DFT results

At the DFT-PBEsol level, the neutral Pd vacancy (VPd) in Pd2Pt9Sb (P4/mmm) (24-atom simulation cell) shows a density of states within about 0.4 eV of the Fermi level of 1.106 states/eV per atom.
At the DFT-PBEsol level, Cl at the Se position (ClSe) in PdCu2GeSe4 (I-42m) (1-in-16 replacement) shows a density of states within about 0.4 eV of the Fermi level of 0.481 states/eV per atom.